{"formula": "HfO2", "sg": "Pca2_1, orthorhombic", "case": "Ti_Hf-F_O, charge +2, spin 1/2, on the O site with 3 Hf at a mean 2.10 Å, about C1 symmetry, nucleus: O with 1 Ti at 1.88 Å and 2 Hf at 2.26 to 2.51 Å, 2.23 Å from the atom with the most spin", "xc": "PBEsol on HSE06 geometries", "remark": "the electron may be partly the host's own", "isotropic hyperfine interaction with the oxygen-17 nucleus [MHz]": -31.0, "¹⁷O dipolar hyperfine coupling T (A∥ = a_iso + 2T) [MHz]": -56.0, "¹⁷O nuclear quadrupole coupling e²Qq/h [MHz]": -4.93, "spin density integrated over the atom's Voronoi cell [electrons]": 0.367}
{"formula": "theta-Al2O3", "sg": "C2/m, monoclinic", "case": "H_i-V_Al, charge +1, spin 3/2, on the Al site with 4 O at a mean 1.77 Å, about Cs symmetry, nucleus: O with 3 Al at 1.75 to 1.85 Å, 2.65 Å from the atom with the most spin, mean of 2 alike", "xc": "PBEsol on HSE06 geometries", "isotropic hyperfine interaction with the oxygen-17 nucleus [MHz]": -2.26, "¹⁷O dipolar hyperfine coupling T (A∥ = a_iso + 2T) [MHz]": -3.14, "¹⁷O nuclear quadrupole coupling e²Qq/h [MHz]": 3.05, "spin density integrated over the atom's Voronoi cell [electrons]": 0.058}